Calculated properties

Compound	Symmetry	System	Method	Remark	Frequency of the lowest Γ-point optical mode (negative values denote imaginary frequencies) [cm⁻¹]
CoPtCu2	Pmmm	-	SevenNet-0 (machine-learned potential)	doubtful: it relaxed to a cell whose proportions differ from the given one's by over 8%	76.26
BiSbSeTe2	-	2D form	PBE	-	40.04
PbSi9	C2, #5	-	MACE-MPA-0 (machine-learned potential)	-	-49.50
ordered PdGe0.25Si0.75	Pm, #6	-	PET-OMat-S (machine-learned potential)	-	81.86
trigonal Te	P3121, #152	+2% equibiaxial strain in (0001)	PBE+D4	-	83.81
YSc2N3	I4/mmm	+2.4% biaxial strain in the (001) plane	PET-OMat-S (machine-learned potential)	-	-61.20
ordered Sn0.25Si0.75	R3m, #160	under uniaxial strain of -3% in the [0001] direction	PBEsol	-	63.18
InGa4AlAs6	P3m1, #156	-	MACE-MPA-0 (machine-learned potential)	-	31.52
FeNiSi4	P4/mmm	-	r2SCAN	-	186.9
AuCu3-type YIn3	Pm-3m, #221	-	PBE	-	89.27
WTaCuAl5	P4/mmm, #123	-	SevenNet-l3i5 (machine-learned potential)	-	61.73
NaLiAg2Se2	P4mm, #99	-	PET-OMat-S (machine-learned potential)	-	47.73
B3AlIn2N6	P31m, #157	-	SevenNet-l3i5 (machine-learned potential)	-	-353.4
hexagonal BaTiO3	-	uniaxially strained by +2% along [1-100], zero transverse strain	PBE	-	-198.1
Zr3Ag	Pm-3m	-1.5% biaxial strain in the (001) plane, other dimensions held	r2SCAN	-	101.8
NbWS4	P-6m2, #187	-	GFN1-xTB (tight binding)	-	14.78
AgAlSb4O12	P2/m, #10	-	SevenNet-l3i5 (machine-learned potential)	-	13.38
Sb2Te3	-	2D form, -1.5% in-plane biaxial strain	PBEsol	-	48.50
ordered Hg0.75Zn0.25Se	P3m1, #156	-	Stillinger-Weber (force field)	-	30.40
2H-SiC	P63mc, #186	+1.5% equibiaxial strain in (0001)	rSCAN	-	271.3
CuPt-ordered In0.5Ga0.5P	-	(0001) biaxial strain, ε∥ = +3%, ε⊥ = 0	GFN1-xTB (tight binding)	-	58.90
ordered Si1.5Ge0.5C	Cm, #8	-	GFN1-xTB (tight binding)	-	-731.9
MoS2	-	sheet, +0.8% uniaxial strain in its plane, at right angles to a shortest lattice vector	PBE	-	274.5
Ta2O4S	C2/m, #12	-	SevenNet-0 (machine-learned potential)	-	-125.2